Calculated properties

Task: estimate the PBEsol+DMFT result for SrCuO6I (P312, trigonal) (uniaxial strain ∥ [1-100]: +0.75%).
Answer: largest lasting moment of a d shell in the paramagnet 1.574 μB and largest instantaneous moment of a d shell 1.666 μB